formula	space group	method	single-axis r.m.s. atomic displacement √⟨u²⟩ of Ag at T = 298 K (r2SCAN meta-GGA) [Å]
tetragonal CaAg2O4	I41/a	r²SCAN, harmonic	0.0675